LiGa3As2Se2 [P-4m2]; HSE; computed lowest direct bandgap 1.619 eV; direction-averaged hole mass mh (harmonic mean) 0.295 mₑ
C2H6Cl5TaTe [No. 36]; revPBE0; computed lowest direct bandgap 3.572 eV
ordered GeSe0.75Te0.25, sheet; HSE; computed lowest direct bandgap 1.143 eV; direction-averaged hole mass mh (harmonic mean) 0.099 mₑ
ordered Cs0.5Li1.5S [No. 115]; HSE; computed lowest direct bandgap 3.323 eV; direction-averaged hole mass mh (harmonic mean) 1.211 mₑ